First-principles data

When Cd4Se3S (Pmn21) is calculated with r2SCAN+rVV10, the ρ_calc is 5.42 g cm⁻³, the formation energy with respect to competing phases is 2 meV atom⁻¹ and the cohesive energy is 2.80 eV/atom.
When TiV3O9 (C2/m) is calculated with r2SCAN+U, the ρ_calc is 3.68 g cm⁻³, the formation energy with respect to competing phases is 40 meV atom⁻¹ and the total density of states (TDOS) at E_F is 0.08 per eV per atom.